We ran r2SCAN+SOC on Sn3ZrSSe7 (Cm) (remark: doubtful: it includes the strain energy of another functional's geometry) and found that its formation energy is -0.70 eV/atom.